First-principles data

According to r2SCAN+rVV10 with HSE06 band edges, P42/mnm GeO2(100) on Pm-3m SrZrO3(100) has a valence band discontinuity ΔE_v (positive if higher in GeO₂) of -1.42 eV and a conduction band discontinuity ΔE_c (positive if higher in GeO₂) of -2.52 eV.
At the r2SCAN with hybrid band edges level, a GaN channel with an a-Ta₀.₆Al₀.₄O₂.₁ dielectric (remark: a learned potential made the glass) shows a valence-edge offset (hole barrier) of 1.421 eV.
According to r2SCAN+rVV10, I-42d CuAlSe2(110) on Pnma NdScO3(100) has an interface separation energy of 1.46 J/m2, a minimum distance across the interface d_min of 1.76 angstrom and an interface dipole potential step ΔV of 1.41 eV.
According to r²SCAN, largely disordered MoY/a-ZrO₂, interfacial oxygen 2 nm⁻² (remark: a learned potential made the glass; this method failed its lab check) has a gate electrode EWF of 3.285 eV.
At the r2SCAN+rVV10 level, t-HfO₂ (101) covered by face-centered cubic Rh (111) (remark: this method failed a lab check: work of separation) shows an interface separation energy of 1.57 J/m2.
According to r2SCAN+rVV10 with HSE06 band edges, the rhombohedral BaTiO₃ (112̄0)/orthorhombic Sc₂Te₃ (001) interface has a valence band discontinuity ΔE_v (positive if higher in BaTiO₃) of -2.99 eV and a conduction band discontinuity ΔE_c (positive if higher in BaTiO₃) of 0.34 eV.
According to r2SCAN+rVV10, α-MoB-structured MoB (112) with a Cr (110) overlayer (remark: this method failed its lab check) has a work of interfacial separation per unit area of 4.43 J/m2, a work of adhesion (lesser of the work of separation and twice the metal surface energy) of 4.43 J/m2 and a wetting angle of 66 deg.
According to r2SCAN+rVV10, Pd(111) on SiO2(100) (rutile structure) has a film–substrate separation of 2.59 angstrom.
According to r2SCAN+rVV10 with HSE06 band edges, PtTeS on MoTe2 (remark: unreliable, as it has next to no gap) has a conduction band discontinuity ΔE_c (positive if higher in PtTeS) of -1.161 eV.
At the r²SCAN level, Si(111)/Y₃Si₅(0001) heterointerface with N atoms occupying Si sites (2D concentration of 1.3×10¹⁴ atoms per cm²) (remark: another sort of site lies lower; a lone dopant may differ; an idealized interface; this method failed its lab check) shows an n-type Schottky barrier height of 0.10 eV and a SBH for holes of 0.68 eV.
At the r2SCAN+rVV10 level, tetragonal WSi₂ (101) covered by cubic BaZrO₃ (100) (remark: an idealized interface; this method failed its lab check) shows an inverse interface capacitance 1/C_i (ions frozen) of -0.2 m²/F and an EOT increase with ions held fixed of -0.1 angstrom.
According to r2SCAN+rVV10 with HSE06 band edges, F-43m BN(110) on P-43m Cu3NbS4(110) has a valence band discontinuity ΔE_v (positive if higher in BN) of -1.64 eV and a conduction band discontinuity ΔE_c (positive if higher in BN) of 1.58 eV.
According to r2SCAN+rVV10 with HSE06 band edges, the cubic MgTe₂ (100)/orthorhombic CdP₂ (010) interface has a valence band discontinuity ΔE_v (positive if higher in MgTe₂) of -0.13 eV and a conduction band discontinuity ΔE_c (positive if higher in MgTe₂) of -0.51 eV.
According to r2SCAN+rVV10 with HSE06 band edges, the face-centered cubic Au (111)/trigonal CaMg₂N₂ (0001) interface (remark: this method failed a lab check: a barrier's change between two metals on one substrate) has a Φ_Bn of 2.74 eV and a Φ_Bp of 0.57 eV.
According to r2SCAN+rVV10 with HSE06 band edges, single-layer SnS₂ supported on Hf (101̄0) (remark: the sheet didn't stay whole; this method failed a lab check: a barrier's change between two contacts, against spectra) has a Φ_Bn of 0.982 eV and a Φ_Bp of 1.482 eV.
According to r²SCAN, crystalline MoOs/a-Al₂O₃, interfacial oxygen 2 nm⁻² (remark: a learned potential made the glass) has a vacuum work function of the separated metal slab of 4.829 eV and an unrelaxed work of separation of 2.098 J/m2.
At the r2SCAN+rVV10 with HSE06 band edges level, the tetragonal MoSi₂ (101)/orthorhombic LaYO₃ (001) interface (remark: this method failed a lab check: a barrier's change between two metals on one substrate) shows a Φ_Bn of 2.26 eV and a Φ_Bp of 4.09 eV.
According to r2SCAN with hybrid band edges, amorphous Nd0.7P0.3O1.8 on GaN (remark: a learned potential made the glass; this method failed a lab check: barrier for electrons; 4f levels left out) has a conduction-edge offset (Nd₀.₇P₀.₃O₁.₈ relative to GaN) of 2.691 eV.
At the r2SCAN+rVV10 with HSE06 band edges level, P42/mnm MgSb2O6(100) on F-43m ErNiSb(110) (remark: 4f levels left out) shows a valence band discontinuity ΔE_v (positive if higher in MgSb₂O₆) of -3.03 eV and a conduction band discontinuity ΔE_c (positive if higher in MgSb₂O₆) of -0.15 eV.
At the r2SCAN+rVV10 level, orthorhombic LaYO₃ (100) covered by cubic InP (110) shows an interface separation energy of 1.36 J/m2, a minimum distance across the interface d_min of 2.12 angstrom and an interface dipole potential step ΔV of 1.18 eV.
At the r2SCAN+rVV10 level, tetragonal Sr₄P₂O (001) covered by tetragonal Nb₃B₂ (110) (remark: this method failed a lab check: work of separation) shows an interface separation energy of 1.56 J/m2.
At the r²SCAN level, crystalline MoScN₂/a-ZrO₂, interfacial oxygen 4.5 nm⁻² (remark: a learned potential made the glass) shows a vacuum work function of the separated metal slab of 5.037 eV.
At the a dielectric-dependent hybrid with spin–orbit coupling level, the BaTiO₃/LaGaO₃ interface on a (001) LaGaO₃ substrate shows a valence band discontinuity ΔE_v (positive if higher in BaTiO₃) of 0.365 eV, a calculated band gap of BaTiO₃ of 3.202 eV and a calculated band gap of LaGaO₃ of 5.822 eV.
According to r2SCAN+rVV10, rhombohedral Ca₂AsI (0001) covered by B2 NdZn (111) has a minimum distance across the interface d_min of 3.34 angstrom and an interface dipole potential step ΔV of -0.42 eV.
According to r2SCAN+rVV10, rock-salt NbN (100) covered by body-centered cubic Nb (100) has an interface separation energy of 2.89 J/m2, a minimum distance across the interface d_min of 2.27 angstrom and a contact potential difference of 0.39 eV.
At the HSE06 with spin–orbit coupling level, the Al₀.₃₇₅In₀.₆₂₅Sb/InSb interface on a (001) InSb substrate shows a conduction band discontinuity ΔE_c (positive if higher in InSb) of -0.379 eV, a valence band discontinuity ΔE_v (positive if higher in Al0.375In0.625Sb) of -0.073 eV, a calculated band gap of Al0.375In0.625Sb of 0.528 eV and a calculated band gap of InSb of 0.077 eV.
According to r2SCAN with HSE06 band edges, ScGe on top of AlGaN₂ (101̄0) (remark: this method failed its lab check) has a Φ_Bn of 1.67 eV and a Φ_Bp of 2.52 eV.
According to r2SCAN+rVV10 with HSE06 band edges, the monoclinic MoTe₂ (001)/trigonal Ge₂As₂Te₅ (0001) interface (remark: this method failed a lab check: a barrier's change between two metals on one substrate) has a Φ_Bn of 0.37 eV and a Φ_Bp of 0.08 eV.
According to r2SCAN with HSE06 band edges, HfNi₂Ga on top of β-Ga₂O₃ (001) (remark: this method failed its lab check) has a Φ_Bn of -0.05 eV and a Φ_Bp of 4.24 eV.
At the HSE06 level, the tetragonal AlInP₂ (001) [zincblende (100)]/cubic ZnSe (100) interface, fit 2 (remark: not checked against measurements) shows a valence band discontinuity ΔE_v (positive if higher in AlInP₂) of -0.05 eV and a conduction band discontinuity ΔE_c (positive if higher in AlInP₂) of -0.21 eV.
At the r2SCAN with HSE06 band edges level, Ir₂Si on top of Si (111), with S segregation (remark: this method failed its lab check) shows a Φ_Bn of 0.64 eV and a Φ_Bp of 0.48 eV.
At the r2SCAN+rVV10 level, tetragonal AgGaSe₂ (101) covered by tetragonal ZrSiS (001) shows a minimum distance across the interface d_min of 2.71 angstrom and an interface dipole potential step ΔV of -0.09 eV.